Calculated properties

Formula, Case, Theory, Remark, Result
polar orthorhombic (Pca21) Hf0.5Zr0.5O2 with Y on 3.12% of the cation sites and H on 1.56% of the anion sites, "stress-free, one quasi-random Zr16Hf15YO63H cell, uniform polarization reversal through the tetragonal structure", HSE06 on r²SCAN+rVV10 geometries, not checked against measurements, ferroelectric switching barrier 55.6 meV per formula unit
TiSi(210) slab with one In atom substituted at the Ti site 5.1 Å below its Si/Ti-terminated surface, axes b < c < a, rev-vdW-DF2, -, height of In relative to the top atomic plane of the clean surface -5.13 angstrom; off-site relaxation distance of indium 0.12 angstrom; In–Si NN distance 2.60 angstrom; In–Ti NN distance 3.14 angstrom; Bader charge of the indium atom 0.38 e; maximum displacement of the host atoms 0.17 angstrom
HfS2-supported HfSSe layer (S-Hf-Se bottom to top) in the registry halfway between AbC AcB and AbC BaC, "sites lettered from the bottom, anions in capitals, strained to a common lattice", optB86b-vdW, not checked against measurements; sensitive to the choice of valence shells, stacking energy ΔE_stack relative to the AbC AcB registry 11.15 meV per unit cell; distance from the top atomic plane of the lower layer to the bottom atomic plane of the upper layer 3.111 angstrom
Ge(110) surface with each topmost Ge atom bonded to one H atom, "etch step (*Ge)(*GeH)GeCl2 + HCl(g) → (*Ge)GeCl3 + *GeH2 (HCl breaking the Ge-Ge chain bond; once the site has reacted with 1 HCl), 1.36 nm² cell", r²SCAN+rVV10, other bonds change too; the saddle covers only a later part of the step, ZPE correction to the activation energy from the adsorbed state -0.10 eV; zero-point vibrational energy (ZPVE) contribution to the transition state energy relative to isolated reactants -0.06 eV
magnesium-doped 4H-SiC (P6_3mc) containing 3.0×10²¹ cm⁻³ of substitutional Mg_C (6.25% of that sublattice), "periodic array of neutral dopants, site beside 4 Si (quasi-cubic), at the undoped r2SCAN lattice, site symmetry 1, no spin-orbit coupling", HSE06 on r²SCAN geometries, "not checked against measurements; the structure may be peculiar to so small a cell; another form is close in energy, and other methods may prefer it; one dopant per cell can't show mixed charge states", no. of free carriers per dopant (host conduction or valence band) 0.00
Al(CH3)Cl2/RuAl(110) with mixed Al/Ru termination, -, detailed balance with unit sticking on optB88-vdW//rev-vdW-DF2, the same calculation in rev-vdW-DF2 missed its lab check on binding energies, log10 of the desorption rate constant in s⁻¹ at 200 °C -4.5; log10 of the desorption rate constant in s⁻¹ at 300 °C -0.8; log10 of the desorption rate constant in s⁻¹ at 400 °C 1.8
"MFM capacitor at V = 0 (film: Pca21 ZrO2 (001), both electrodes: TiN (111) with Ti termination)", "8 cation planes thick, rock-salt TiN strained to fit the film, abrupt single-domain model, polarization counted from cubic fluorite, with 1/2 O added for each outermost cation at its top interface, polarized away from the top interface, at the interface that the polarization points toward", r²SCAN+rVV10, not checked against measurements; the film reconstructed here, areal density of O(film)–Ti(electrode) contacts 22.5 per nm²; shortest contact distance between film O and electrode Ti atoms 2.01 angstrom; average O(film)–Ti(electrode) contact distance 2.15 angstrom; areal density of Zr(film)–Ti(electrode) contacts 22.5 per nm²; shortest contact distance between film Zr and electrode Ti atoms 2.74 angstrom; average Zr(film)–Ti(electrode) contact distance 3.20 angstrom
reaction of adsorbed N2H4 with adsorbed F to give adsorbed NH2NH and adsorbed HF on Ir(211) pre-covered with 12.8 F atoms per nm², 1.09 nm² cell, optB88-vdW//rev-vdW-DF2, "the same calculation in rev-vdW-DF2 missed its lab check on clean surfaces' barriers; the layer rearranges into a higher form than its reference, and a lower one may exist", reaction barrier referenced to the separately adsorbed reactants 1.19 eV
amorphous In-Ga oxide (In:Ga = 1:1), "In atom (bonded to 6 O; to 5 O without the defect; 2.85 Å from the defect) at an O vacancy (charge +2; the missing O was bonded to 1 In and 2 Ga; nearest metals In at 2.2 Å, Ga at 2.4 Å, Ga at 2.8 Å, In at 2.9 Å and In at 3.4 Å)", LAK on r²SCAN geometries, "such values missed their lab check, which had only other elements; a learned potential made the glass; includes a lasting rearrangement of the glass", indium-115 quadrupolar coupling C_Q 288 MHz
rutile SnO2, "yttrium substitutional on tin (Y_Sn), charge +1, spin 1, about C2v symmetry, nucleus: Sn with 6 O at 2.00 to 2.16 Å, 2.16 Å from the atom with the most spin, mean of 2 alike", HSE06, the isotropic part lacks core polarization, principal ¹¹⁹Sn hyperfine coupling constant of smallest magnitude 58.7 MHz; intermediate-magnitude principal value of the ¹¹⁹Sn hyperfine tensor 60.8 MHz; A(¹¹⁹Sn) principal value (largest in magnitude) 66.8 MHz
zinc-doped 4H-SiC (P6_3mc) containing 1.3×10²¹ cm⁻³ of substitutional Zn_C (2.78% of that sublattice), "periodic array of neutral dopants, site beside 4 Si (hexagonal), at the undoped r2SCAN lattice, site symmetry 3m, no spin-orbit coupling", LAK on r²SCAN geometries, "not checked against measurements; another form is close in energy, and other methods may prefer it", "majority-spin VB edge shift (doped − undoped), lowest split level -0.174 eV; spectral weight of the lowest component of the split valence band maximum in the majority-spin channel 78 %; doping-induced valence-band-edge shift ΔEv for the second-lowest split component (majority spin) 1.657 eV; majority-spin spectral weight of the second-lowest level of the split valence band edge 15 %"
atomic I adsorbed on Si-terminated CoSi2(111) precovered with 4.0 (Cp) per nm², 1.49 nm² cell, rev-vdW-DF2, "this method missed its lab check on clean surfaces; the layer rearranges into a higher form than its reference, and a lower one may exist; the layer has a lower arrangement that the search missed", adsorption energy E_ads (negative = bound) -2.10 eV